First-principles data

B2GP-PLYP-D3(BJ)//ωB97X-D3(BJ) run on gaseous ZrCl2Br⁻, singlet, anion of: bromodichlorozirconium (remark: a ground state's spin is unsure) finished: electronic energy of the triplet state with respect to the singlet state = 0.01 eV
DFT-r2SCAN run on oxygen vacancy in amorphous InGaZnO4 (cooling rate 3 K/ps), mean over O sites bonded to 1 Ga + 3 Zn (remark: a learned potential made the glass; not checked against measurements) finished: energy relative to the average O site, charge +2 = -0.07 eV